DFT results

According to RPBE on r2SCAN geometries, one impact of a neutral 25 eV Cl atom on clean Si(100) surface with the p(2×2) buckled-dimer reconstruction (impacting along the normal, in-plane distances 1.79 Å from the uppermost Si and 0.84 Å from an Si 1.4 Å below the top, at 0 K) (remark: not checked against measurements; not converged with the k-mesh; one trajectory, not a mean; too near zero to tell its sign) has a post-impact energy change, relaxed slab holding the Cl plus departed species at rest, referenced to the pristine slab plus free projectile of -0.04 eV. According to PBEsol on r2SCAN geometries, one impact of a neutral 35 eV Ar atom on Mo(110), with half a layer of O in threefold hollows (2×1) (incident along the normal, aimed at a point 0.1 Å from the highest atom, which is O, on a line that passes 0.10 Å from O 1.1 Å above the top and 1.65 Å from Mo at the top, slab at 0 K) (remark: not checked against measurements; one trajectory, not a mean) has a post-impact energy of the relaxed slab and all species leaving it, kinetic energy excluded, with respect to the original slab and the isolated projectile of 3.20 eV. According to PBEsol on r2SCAN geometries, one impact of a neutral 25 eV Ar atom on α-quartz SiO$_{2}$(0001) with 9.7 geminal silanols per nm² after 6.3 OH per nm² were exchanged for F (0 K slab, normal-incidence trajectory whose line lies 0.42 Å from F at the top and 1.70 Å from H 0.1 Å under the top) (remark: not checked against measurements; one trajectory, not a mean) has a post-impact energy of the relaxed slab and all species leaving it, kinetic energy excluded, with respect to the original slab and the isolated projectile of 3.64 eV.